First-principles data

| Compound | Case | Theory | Remark | Result |
|---|---|---|---|---|
| Si2H6(ads) on the mixed Si–Ti termination of C54-TiSi2(131) (unit cell edges a < b < c) | - | rev-vdW-DF2 | - | adsorption zero-point energy difference, adsorbed minus free state -0.02 eV; q_ads (Bader) -0.68 e; ΔΦ_ads at an area of 1.11 nm² per adsorbate 0.18 eV; highest harmonic wavenumber of the adsorbate 2136 1/cm |
| interface model of orthorhombic Hf0.5Zr0.5O2(100) on a-SiO2 | model's 36 Si atoms bonded to four O in the amorphous SiO2 in a stack | PBEsol on HSE06 geometries | atoms' shifts narrowly missed their lab check; one small model of the interface; the alloy is an ordered stand-in; the frozen core made Si's shifts 12% too large in test molecules | average Si 2p binding-energy shift in the initial-state approximation, referenced to the mean of the silicon atoms inside the amorphous SiO2 -0.07 eV; minimum initial-state Si 2p core-level shift relative to the mean line inside the amorphous SiO2 -0.56 eV; maximum Si 2p binding-energy shift in the initial-state approximation, referenced to the mean in the amorphous SiO2 interior 0.42 eV |
| wurtzite AlN with In on 8.33% of the cation sites, with the dopants filling whole columns along c | stress-free, Al44In4N48 cell | r2SCAN+rVV10 | - | mean Z*⊥(Al), perpendicular to c 2.55 e; mean Z*33 of Al (3 ∥ c) 2.66 e; mean Z*⊥(In), perpendicular to c 2.62 e; mean Z*33 of In (3 ∥ c) 3.11 e; mean Z*⊥(N), perpendicular to c -2.55 e; mean Z*33 of N (3 ∥ c) -2.70 e |
| 7 at.% F-doped silica glass (SiOF) modeled as Si36F8O68 | reaction Si-O + NH3 → Si-NH2 + H-O of one molecule with one Si-O bond, lowest identified by screening such bonds | rev-vdW-DF2 on r2SCAN+rVV10 geometries | the same calculation in r2SCAN+rVV10 missed its lab check on reaction energies; the glass is a bond-switching model | net reaction energy E_rxn (reference: molecule in vacuum and empty glass matrix, negative values favorable) -0.09 eV |
| (0001) face of AlN with three quarters of its outermost aluminum atoms bound to NH2 and the remainder to NH3 | C atom (in C4HF5; bonded to F and 2 C, and to N of the surface) of reacted hexafluorobutadiene (split into C4HF5 (with H from the slab, on N) and F (with no bond to the surface)), adsorption density 1.00 nm⁻² | HSE06 ΔSCF on r2SCAN+rVV10 geometries | not checked against measurements; the slab has an unscreened polarization field; other products may be lower | core-level C 1s binding-energy shift (relative to C bonded to 2 C and F in gaseous C4F6) -1.84 eV |
| N diffusion along the (11-21)[1-100] symmetric tilt grain boundary in hcp Ru | - | r2SCAN | this method missed its lab check | interstitial N migration energy along [1-100] 0.90 eV; interstitial N migration energy along [11-2-6] 0.90 eV |
| amorphous In-Ga-Zn-O (In:Ga:Zn = 1:1:2) | O atom (bonded to 2 Ga and 1 Zn; 3.98 Å from the defect) at interstitial H (charge -1; as H on metal; nearest metals Zn at 1.7 Å, Zn at 1.7 Å, Ga at 2.5 Å, Zn at 3.0 Å and Ga at 3.2 Å) | HSE06 on r2SCAN geometries | such values missed their lab check; a learned potential made the glass; usually not the lowest form at this charge | ¹⁷O QCC (C_Q) 4.26 MHz |
| the reaction SiFCH3* → CH3* + SiF* on Mo(110) | - | harmonic transition-state theory on rev-vdW-DF2 | this method missed its lab check on barriers | log10(kf/s⁻¹) at 200 °C 9.9; log10(kf/s⁻¹) at 300 °C 10.4; log10(kf/s⁻¹) at 400 °C 10.8; log10 kb (s⁻¹ per site, unit coverages) at 300 °C 3.6 |
| silicon (100) surface in the 2×1 reconstruction with one fluorine atom at each end of every dimer | etch step (*Si)2(*SiF)SiF + H2O(g) → (*Si)2(*SiF)Si(OH) + HF(g) (H2O replacing F), cell area 1.18 nm² | r2SCAN+rVV10 | not checked against measurements | adsorption energy E_ads before reaction (negative = exothermic) -0.61 eV; overall reaction energy (isolated reactants to isolated products) 0.29 eV; final-state energy relative to the separated reactants (products still adsorbed) -0.28 eV; E_des of the gaseous product 0.57 eV |
| amorphous In-Ga-Zn-O (In:Ga:Zn = 1:3:2) | Ga atom (bonded to 4 O; 3.67 Å from the defect) at an O vacancy (charge 0; the missing O was bonded to 2 Ga and 1 Zn; nearest metals Ga at 1.6 Å, Ga at 1.7 Å, Zn at 1.8 Å, Ga at 3.7 Å and Zn at 3.9 Å) | HSE06 on r2SCAN geometries | such values missed their lab check; a learned potential made the glass | NQCC C_Q for Ga-71 -19.2 MHz |
| aqueous cleavage of the Si-C bond of Si(OH)3-C2H5 (a cluster model of a low-k film, as made or after a plasma) by water | 3 further explicit waters, in pure water, dissociative path | ωB97M-V/SMD//B3LYP-D4 | this method missed its lab check | ΔE‡_elec(gas) contribution to ΔG‡ (25 °C) 146.4 kJ mol⁻¹; ΔΔG‡_solv (continuum model, 25 °C) 11.1 kJ mol⁻¹; zero-point energy contribution to the Gibbs free energy of activation at 25 °C 0.5 kJ mol⁻¹; thermal enthalpy component of the free energy barrier at 25 °C -3.8 kJ mol⁻¹; entropy term (-TΔS) of the free energy barrier at 25 °C 51.3 kJ mol⁻¹ |
| an isolated pair of neutral P and Bi atoms | lowest electronic state found, positive if the Bi end is positive | scalar-relativistic r2SCAN | - | electric dipole moment μ(r = 2.2 Å) 1.94 D |
| aqueous Si-Cl bond breaking on post-halogen-etch Si (Si(SiH3)3-Cl cluster) with NH3 as the attacking species | with 3 extra explicit water molecules and 1 M etchant, via an associative route | DLPNO-CCSD(T)/CBS//B3LYP-D4 plus ωB97M-V/SMD solvation | this method missed its lab check | G(reactant complex) − G(separated reactants) at 25 °C 31.5 kJ mol⁻¹; ΔG‡(TS1) vs. separated reactants (Si–N formation, 25 °C) 42.6 kJ mol⁻¹; G(adduct intermediate) − G(separated reactants) at 25 °C 12.7 kJ mol⁻¹ |
| clean α-MoO3(010) | ligand transfer O* + SOCl2 → O-SOCl* + Cl*, which hands Cl to a top Mo atom (originally bonded to 6 O), 1.29 nm² supercell | RPBE//r2SCAN+rVV10 | not checked against measurements; a lower path may exist; the slab may be too thin | intrinsic barrier from the adsorbed state 2.52 eV; TS energy relative to separated reactants 2.76 eV; Ea,rev 0.27 eV; Ea,overall (largest rise from any state to a later one) 2.76 eV |
| gaseous Ni(iPr-amd)⁺ | triplet, cation of: (N,N'-diisopropylacetamidinato)nickel | B2GP-PLYP-D3(BJ)//ωB97X-D3(BJ) | the singlet is spin-contaminated, so the true gap is probably about twice this | E(singlet) − E(triplet) 0.45 eV |
| antipolar orthorhombic (Pbca) ZrO2 with Y on 6.25% of the cation sites and compensating vacancies on 1.56% of the O sites | clamped to the polar phase's (111) plane at -1% biaxial strain, in its own lowest orientation, one quasi-random Zr30Y2O63 cell | LDA | not checked against measurements | smallest of the three pseudocubic lattice parameters 4.989 Å; intermediate axis length of the pseudocubic unit cell 5.044 Å; max(apc, bpc, cpc) 5.198 Å |